Y3AsTe2 in C2/m was studied in hybrid DFT (HSE06), where its bandgap calculated with spin–orbit coupling (SOC) equals 0.00 eV.